DFT results

crystal  symmetry  system  theory  volume per atom [Å^3/atom]
Co2NiPdSi3Ge  Pm, No. 6  1:1 superlattice  MACE-MPA-0 (machine-learned potential)  12.9
ordered Hf0.5Ti0.5Si  Cmmm, No. 65  -  PET-MAD-S 1.6 (machine-learned potential)  16.0